Crystal & Symmetry & Case & Method & Remark & Result \\
\hline
Cu1 F2 S1 Sb1 & No. 63 & - & vdW-DF-cx & doubtful: it relaxed to a cell whose proportions differ from the given one's by over 8% & CBM effective mass 0.49 mₑ \\
Cd3 S5 Se3 Zn5 & No. 8 & neutral V$_\text{Zn}$ center (site 4 of 5), 32-atom cell, from the pure elements & r2SCAN+D3(BJ)-ATM & - & formation energy 4.37 eV \\
Ge2 Ir2 Th1 & No. 67 & In$_\text{Ge}$ center (5-fold site), 1 in 12 & r²SCAN & - & a-axis length 6.074 Å; b 6.066 Å; length of lattice vector c 10.13 Å; mean dopant-site bond length (CN = 5) 2.648 Å; relative variation of the volume per atom 1.690 % \\
CoNi2Te2 & Ibam & (010) surface, 10.4 Å film & r2SCAN+rVV10 & doubtful: it includes the strain energy of another functional's geometry & surface energy per unit area 0.61 J m-2 \\
Al3 Ga1 La1 & No. 107 & neutral La$_\text{Al}$ center (4-fold site), 45-atom cell, from the pure elements & OFR2 & doubtful: it includes the strain energy of another functional's geometry & formation energy 1.38 eV \\
Ag1 Cu1 S6 & No. 12 & - & HSE06+D3(BJ) & - & computed band gap 0.00 eV \\
In2 S1 Se1 & No. 164 & - & r2SCAN+D3(BJ) & - & a-axis length 3.947 Å; length of lattice vector c 16.61 Å \\
L12 titanium trialuminide & - & Ru$_\text{Ti}$ center, 25% Ru & WC & - & near-Fermi-level density of states (DOS, window half-width ≈ 0.4 eV) 0.522 states/eV per atom \\
N1 Ta1 W1 & No. 129 & - & r²SCAN & - & near-Fermi-level density of states (DOS, window half-width ≈ 0.2 eV) 0.250 states/eV per atom \\
Mg3 O4 V1 & No. 13 & neutral Li$_\text{i}$ center, 32-atom cell & BEEF-vdW & doubtful & net spin magnetization integrated over the cell 0.102 μB; max. atomic spin moment m$_{s}$ 2.599 μB \\
Mg4In4Sn & I4/mmm & (001) surface, 6.6 Å film & PBEsol+D3(BJ) & - & workfunction 3.97 eV \\
Al2 As3 Ga6 N5 & No. 1 & neutral Ga$_\text{Al}$ center (next to 4 N), 32-atom cell & r²SCAN & - & near-Fermi-level density of states (DOS, window half-width ≈ 0.4 eV) 0.043 states/eV per atom \\
Bi2Ge2O7 & C2/m & (110) surface, 11.3 Å film & r²SCAN & - & conduction band minimum below the vacuum level 3.58 eV \\
Ba1 Ca1 Sn1 & No. 62 & (010) facet, 10.5 Å film & r²SCAN & - & E$_{vac}$ − E$_{VBM}$ 2.95 eV \\
Pd1 Pt1 Sn4 & No. 123 & - & HSE06 & - & near-Fermi-level density of states (DOS, window half-width ≈ 0.4 eV) 0.261 states/eV per atom \\
Cs3Cl2Br & P-3m1 & - & GGA-PBEsol & - & ΔH$_{f}$ -1.99 eV per atom \\